Computed values

wurtzite gallium(III) nitride, Na dopant on a Ga site (Na(Ga)) by r²SCAN with HSE06 band edges + a polaron self-interaction correction (remark: may be too deep; the host's gap may be too narrow) → (-2/-1) level relative to the valence band maximum 1.47 eV, (-2/-1) level's depth below the conduction band minimum 1.75 eV
Al(Me-amd)(CH3)2 adsorbed on Ru(10-11), Me-amd: N,N'-dimethylacetamidinate by RPBE//rev-vdW-DF2 (remark: the same calculation in rev-vdW-DF2 missed its lab check; some starts fell apart, so it may be short-lived) → adsorption energy (negative values indicate binding) -0.42 eV, formation energy ΔE_f with respect to solid aluminum and gaseous CH4, NH3 and H2 5.22 eV
atomic Ir adsorbed on Ir(211) by optB88-vdW//rev-vdW-DF2 (remark: the same calculation in rev-vdW-DF2 missed its lab check) → formation energy, Ir(s) reference 0.49 eV
β-Si3N4(0001) with 6.0 NH2/nm² and 6.0 NH/nm², band of the antisymmetric N-H stretch of hydrogen-bonded NH2 bonded to two Si (one mode per cell) at the reacting site after the step N-MoF5* + NH3 → N-MoF4(NH2)* + HF (earlier: MoF6 binds at N-H and loses F as HF; one surface proton had also moved), cell area 1.5 nm² by DFT (PBEsol) (remark: not checked against measurements; the product may have lower forms) → infrared band strength per cell for out-of-plane polarisation 150 km/mol